YAgTe2 (P3m1): calculated and measured properties

Lattice constant a: calculated: r²SCAN 4.479 Å; GGA-PBEsol 4.437 Å | expt.: 4.323 Å (trigonal, CuScS2 type)
Density: calculated: HSE 5.86 g/cm³; optB86b-vdW 5.98 g/cm³; r²SCAN+rVV10 5.99 g/cm³; GGA-PBEsol 6.181 g/cm³; r²SCAN 5.88 g/cm³ | expt.: 6.6 g/cm³ (trigonal, CuScS2 type, X-ray)
Lattice constant c: calculated: r²SCAN 7.333 Å; GGA-PBEsol 7.122 Å | expt.: 7.03 Å (trigonal, CuScS2 type)